Crystal & Symmetry & Case & Method & Result \\
\hline
CuGaAl & P4/nmm & - & PBEsol & vt (polycrystal) 2.961 km/s; ΘD (elastic) 392.9 K \\
Cu₂SiS₃ & #36 & -2% biaxial strain in the (001) plane & SevenNet-l3i5 (machine-learned potential) & cell volume per atom 17 Å³ per atom \\
BeZn₂Se₃ & #44 & - & PBEsol & cell volume per atom 20 Å³ per atom \\
InPO₄ & #216 & - & B3LYP & νH 0.432; longitudinal wave velocity of the polycrystalline aggregate 6.657 km/s; vt (polycrystal) 2.297 km/s; ΘD (elastic) 275.2 K \\